Formula; Symmetry; Case; Theory; Remark; Result
RuCo2Ni2Al5; Amm2; (010) surface, 4.0 Å film; HSE; doubtful: it includes the strain energy of another functional's geometry; surface energy 2.02 J/m2
CdZn4O5(1 0 0) slab; No. 82; 3.7 Å thin film; HSE; -; theoretical band gap 2.64 eV
Ga5Ge(0 1 0) slab; No. 65; 6.0 Å thin film; HSE; doubtful; density of states within about 0.2 eV of the Fermi level 0.451 states/eV per atom
Ra2TlTaO6(1 1 0) slab; No. 225; 6.0 Å thin film; r²SCAN; -; surface energy 1.11 J/m2
Sc6Ru5Sn; No. 71; -; HSEsol; -; theoretical band gap 0.00 eV
Ti4Ga5Sn(1 1 0) slab; No. 83; 9.0 Å thin film; r²SCAN; -; theoretical band gap 0.00 eV
SrRh6GeAs3; P-6m2; neutral Rh vacancy (11-fold site), 33-atom cell; r²SCAN; -; "mean outward shift of the defect site's first shell of neighbours -0.031 Å; largest shift of a host atom 0.147 Å"
Pd13Tl9; P-3m1; neutral Pd vacancy (site 2 of 4), 44-atom cell; GGA-PBEsol; -; density of states within about 0.4 eV of the Fermi level 0.385 states/eV per atom
Sr2AgGeSi2; No. 69; neutral O in an interstitial position (O_i), vs. pure elements, 24 atoms/cell; r2SCAN+D3(BJ); doubtful: it includes the strain energy of another functional's geometry; formation energy -3.62 eV
AlB2-type MoB2; -; substitutional Se impurity at the B site (SeB), x_Se = 12.5%; MS1; -; density of states within about 0.4 eV of the Fermi level 0.278 states/eV per atom
Zn2MnPN4; Fmm2; In substituting for Zn, 1 in 8; r2SCANh; -; "theoretical widest gap near the Fermi level 1.483 eV; theoretical gap between filled and empty levels 0.000 eV"
Tl2Se2O5; No. 1; neutral Tl vacancy defect (VTl) (5-fold site), 27-atom supercell; B3LYP; -; "theoretical widest gap near the Fermi level 2.866 eV; theoretical gap between filled and empty levels 1.465 eV; net spin moment of the cell 1 μB; largest spin moment on one atom 0.253 μB"
Ga2TeS; -; freestanding sheet; GGA-PBEsol; -; electron affinity 4.18 eV
Sc4Rh2Ga; No. 166; -; r²SCAN; -; density of states within about 0.2 eV of the Fermi level 0.522 states/eV per atom
Be2Zn3SSe4; No. 119; neutral Be self-interstitial (Be_i), vs. pure elements, 50 atoms/cell; GGA-PBEsol; -; formation energy 3.17 eV
CoCu3Al4; P4/mmm; (110) surface, 8.2 Å film; WC; -; work function 4.57 eV